Computed values

polar o-phase (Pca21) HfO2 (010) film with 6 layers of metal ions and vacuum on both sides, polar axis c, 2×1 cell, bare, doped with 1 Al for Hf and 1 interstitial H per 53 Å² cell, dopants in the outermost cation layer at the face with the higher vacuum level before doping | r²SCAN+rVV10 (remark: this method missed its lab check) | segregation energy from the film's middle (negative if favorable): -1.432 eV per Al